Simulation summary

Crystal; Symmetry; Method; Result
YCuAsO; No. 129; r2SCAN meta-GGA; "real part of the dielectric function at 633 nm 4.8; imaginary permittivity ε″ at 633 nm 1.3"
LiCu₂F₆; No. 136; r2SCAN meta-GGA; "G 31.6 GPa; modulus of elasticity 84.6 GPa; Poisson's ratio 0.34; mass per unit volume 4.35 g/cc; K 86.1 GPa; elastic anisotropy index Aᵁ 1.5"